Computed values

| Compound | Symmetry | System | Functional | Remark | Surface energy [J/m2] |
|---|---|---|---|---|---|
| MoCuO$_{4}$-III | - | (100) face, 4.6 Å film | PET-OMat-S (machine-learned potential) | not the ground state | 1.8 |
| Ti$_{5}$Sb$_{3}$ | I4/mcm | (101) face, 4.8 Å film | HSE06 | doubtful: it includes the strain energy of another functional's geometry | 1.0 |
| In2STe2 | Imm2 | (100) surface, 4.4 Å film | HSE06 | - | 0.2 |
| Zn$_{7}$Ta$_{6}$ | R-3m | (10-11) face, 8.5 Å film | HISS | doubtful: it includes the strain energy of another functional's geometry | 2.7 |
| Cu$_{2}$O$_{3}$ | Fdd2 | (010) face, 8.9 Å film | r²SCAN | - | 1.4 |
| Ag$_{3}$Au$_{2}$ | Immm | (010) face, 6.1 Å film | PBEsol | - | 1.2 |
| WB$_{2}$ | R-3m | (11-20) face, 4.5 Å film | r2SCAN+SOC | doubtful: it includes the strain energy of another functional's geometry | 2.9 |
| AuPdV | I4mm | (110) face, 5.8 Å film | r²SCAN | - | 1.7 |